DFT results

Calculations on Bi2 Cl1 O4 Y1 (P4/mmm, #123) with MACE-MPA-0 (machine-learned potential) yield a compression modulus of 67 GPa.